First-principles data

compound	functional	remark	static dielectric constant
a-Se0.45Ge0.35S0.2	r²SCAN	a learned potential made the glass	8.12
amorphous silicon calcium magnesium aluminum oxynitride (Ca/(Si+Ca+Mg+Al) = 0.18, Mg/(Si+Ca+Mg+Al) = 0.18, Al/(Si+Ca+Mg+Al) = 0.09, N/(N+O) = 0.52)	r²SCAN	a learned potential made the glass	9.61
a-Si0.7B0.3O1.85	r²SCAN	a learned potential made the glass	3.66
a-Si0.82Ti0.18Ox	r²SCAN	a learned potential made the glass	4.92
amorphous aluminum silicon oxynitride (Si/(Al+Si) = 0.46, N/(N+O) = 0.11)	r²SCAN	a learned potential made the glass	6.53
a-Hf0.43Ta0.3Lu0.27O2.02	r²SCAN	a learned potential made the glass	18.0
a-Ta0.5Al0.36Ti0.14O2.07	r²SCAN	a learned potential made the glass	14.8
a-Hf0.55Zr0.38Pb0.07O1.93	r²SCAN	a learned potential made the glass	20.8
a-Hf0.59La0.32Sr0.09O1.75	r²SCAN	a learned potential made the glass	19.9
a-Al0.69Si0.31O1.66	r²SCAN	a learned potential made the glass	7.80
a-In0.76W0.14Zn0.1O1.66	r²SCAN	a learned potential made the glass	18.5
amorphous silicon yttrium aluminum oxynitride (Y/(Si+Y+Al) = 0.19, Al/(Si+Y+Al) = 0.12, N/(N+O) = 0.18)	r²SCAN	a learned potential made the glass	7.94
amorphous Ta38Zr30Hf18Lu14 oxide	r²SCAN	a learned potential made the glass	19.8
amorphous hafnium zirconium oxide (Zr/(Hf+Zr) = 0.15)	r²SCAN	a learned potential made the glass	19.6
a-Sn0.38Zn0.35Ge0.27O1.65	r²SCAN	a learned potential made the glass	12.3
a-Al0.27Mg0.25Si0.25P0.23O1.73	r²SCAN	a learned potential made the glass	6.11
a-Se-Te-Ge (30 at.% Te and 20 at.% Ge, balance Se)	r²SCAN	a learned potential made the glass	13.2
a-Zn0.61Sn0.32Al0.07O1.35	r²SCAN	a learned potential made the glass	13.1
a-Hf0.42La0.3Ti0.19Y0.09O1.8	r²SCAN	a learned potential made the glass	21.9
a-Hf0.43Zr0.33Al0.24O1.88	r²SCAN	a learned potential made the glass	18.0
a-Hf0.72Mg0.23Nb0.05O1.79	r²SCAN	a learned potential made the glass	18.0
a-Ge0.6Zn0.4O1.6	r²SCAN	a learned potential made the glass	9.80
a-In0.49Sn0.4W0.11O1.86	r²SCAN	a learned potential made the glass	16.6
a-Si0.56B0.25P0.1Li0.09O1.79	r²SCAN	a learned potential made the glass	4.06